Simulation summary

## MgO4Sc2 [Cmcm]
GGA-PBEsol results
remark: doubtful
orientationally averaged effective hole mass (harmonic average): 1.047 mₑ

## KNbO6Y2 [C2/m]
r²SCAN results
remark: doubtful
orientationally averaged effective hole mass (harmonic average): 1.865 mₑ

## TiSiO4 (titanium orthosilicate) [I-4]
GGA-PBEsol results
remark: doubtful
orientationally averaged effective hole mass (harmonic average): 1.633 mₑ

## AgGe2H6Na [Pm]
r²SCAN results
orientationally averaged effective hole mass (harmonic average): 0.975 mₑ

## CsRb3Te2 [P-4m2]
rMS-RPBEl results
orientationally averaged effective hole mass (harmonic average): 2.759 mₑ

## K3Cu2AgC6 [C2/m]
r²SCAN results
orientationally averaged effective hole mass (harmonic average): 1.119 mₑ
highest Γ-point phonon frequency of the simulation cell: 1999 cm⁻¹
mixing energy relative to KCuC2 and KAgC2 in the P4/mmm structure: 1.100 meV/atom

## Br4Cu2KTl [I222]
r²SCAN results
orientationally averaged effective hole mass (harmonic average): 2.094 mₑ
highest Γ-point phonon frequency of the simulation cell: 299.4 cm⁻¹

## SSeTe2Zn4 [I-42m]
LDA results
orientationally averaged effective hole mass (harmonic average): 0.206 mₑ
G_VRH: 29.39 GPa
Hill Young's modulus EH: 76.62 GPa
elastic stiffness c11: 90.74 GPa
elastic stiffness c12: 52.81 GPa
elastic stiffness c13: 52.17 GPa

## CdPb3SeTe3 [R3m]
AM05 results
orientationally averaged effective hole mass (harmonic average): 0.281 mₑ

## KLaO4RbY [P2/m]
r²SCAN results
orientationally averaged effective hole mass (harmonic average): 1.237 mₑ
highest Γ-point phonon frequency of the simulation cell: 483.8 cm⁻¹
mixing energy relative to K2LaYO4 and Rb2LaYO4 in the P2/m structure: 0.129 meV/atom

## Cd4SeTe5Zn2 [P3m1]
r²SCAN results
orientationally averaged effective hole mass (harmonic average): 0.245 mₑ

## LaO8Y3 [Cm]
AM05 results
orientationally averaged effective hole mass (harmonic average): 1.424 mₑ
mixing energy relative to LaO2 and YO2 in the Amm2 structure: 6.028 meV/atom